Computed values

Q: What does GGA-PBEsol give for FeMnNi₂ (#47) ((001) in-plane biaxial strain of -3.6%)?
A: The net magnetic moment is 0.00 μB/atom.

Task: estimate the HSE06 result for CoCu₂S₄Si (#121) (P = 10 GPa).
Answer: net magnetic moment 0.00 μB/atom

Q: What does GGA-PBE give for CaO₄SrV (#107)?
A: The net magnetic moment is 0.12 μB/atom.

Experimentally, Fe3Si (Fm-3m) has a saturation moment per atom of 1.2 μB (DO3, extrapolated to 0 K).
Q: What does revPBE give for Fe3Si (Fm-3m)?
A: The net magnetic moment is 1.19 μB/atom.